Simulation summary

formula, system, method, remark, "TS energy shift, covered minus clean surface, gas-referenced [eV]"
the reaction Rh(cod)(Cp)* → Rh(Cp)* + cod* on Rh(111) precovered with 5.1 O per nm², "1.57 nm² cell, cod: 1,5-cyclooctadiene", optB88-vdW//rev-vdW-DF2, the same calculation in rev-vdW-DF2 missed its lab check on clean surfaces' barriers; DFT didn't follow the whole path; the clean surface's value is doubtful, -0.17
reaction Ir(acac)3* → Ir(CH3C(O)CC(CH3)O)(acac)2* + H* on Ir(111) precovered with 1.9 acac per nm², "1.61 nm² cell, acac: acetylacetonate", rev-vdW-DF2, "this method missed its lab check on clean surfaces' barriers; the barrier may be too high, as the path starts above the reactants' lowest state; it binds differently on the clean surface", 1.57
bond cleavage in MoO2* forming MoO* + O* on Si-terminated tetragonal MoSi2(112) after preadsorption of 12.1 O atoms nm⁻², simulation cell of 1.24 nm² in the surface plane, RPBE//rev-vdW-DF2, "the layer has a lower arrangement that the search missed; the surface itself rearranges; the layer rearranges into a higher form than its reference, and a lower one may exist; may include a further rebuilding of the surface; the clean surface was searched harder than the layer", 1.67
reaction Mo((CH3)3CN)2(N(CH3)2)2* → Mo(CH3C(CH2)(CH3)N)((CH3)3CN)(N(CH3)2)2* + H* on Mo(110) precovered with 14.3 Zn per nm², simulation cell of 1.75 nm² in the surface plane, optB88-vdW//rev-vdW-DF2, the same calculation in rev-vdW-DF2 missed its lab check on clean surfaces' barriers; it binds differently on the clean surface, 4.32
reaction Ru(EtCp)2* → Ru(EtCp)* + (EtCp)* on Ru(0001) precovered with 0.6 (EtCp) per nm², simulation cell of 1.59 nm² in the surface plane, optB88-vdW//rev-vdW-DF2, the same calculation in rev-vdW-DF2 missed its lab check on clean surfaces' barriers; the clean surface's value is doubtful; DFT didn't follow the whole path, -0.14
"TiSi2(111) surface reaction SiH4* → SiH3* + H* (C54 structure, Si-terminated slab, 8.8 at./nm² of preadsorbed Br)", simulation cell of 1.36 nm² in the surface plane, optB88-vdW//rev-vdW-DF2, "the same calculation in rev-vdW-DF2 missed its lab check on clean surfaces' barriers; the layer has a lower arrangement that the search missed; the barrier may be too high, as the path starts above the reactants' lowest state; the surface itself rearranges; counts from the reactant's rearranged layer; the top may be too high, as its layer is in a higher form than the reactant's; the search may have missed a lower arrangement of the layer; may include a further rebuilding of the surface; the layer is metastable; the clean surface's value is doubtful", 1.46
reaction SiCl* + H* → HCl* + Si* on Co/Si-terminated CoSi(100) precovered with 16.2 Si per nm², simulation cell of 1.17 nm² in the surface plane, optB88-vdW//rev-vdW-DF2, "the same calculation in rev-vdW-DF2 missed its lab check on clean surfaces' barriers; the barrier may be far too high, as the path may not begin at the reactant's lowest pose; the surface itself rearranges; the layer rearranges into a lower form than its reference; the layer is metastable; it binds differently on the clean surface", 0.21
reaction Al(CH3)3* → Al(CH3)2* + CH3* on Al-terminated RuAl(100) precovered with 6.5 CH3 per nm², simulation cell of 1.07 nm² in the surface plane, rev-vdW-DF2, "this method missed its lab check on clean surfaces' barriers; the layer rearranges into a higher form than its reference, and a lower one may exist; only an estimate, as no saddle converged; it binds differently on the clean surface", 1.31